Simulation summary

- La4Ni2Ga5 in P2/m: r²SCAN R at λ = 450 nm 54 %, R at λ = 550 nm 57 %, R at λ = 633 nm 56 %, R at λ = 650 nm 56 %
- Ag1 Ge1 Sc1 in P-6m2: r²SCAN ε′(633 nm) 12, imaginary permittivity ε″ at 633 nm 15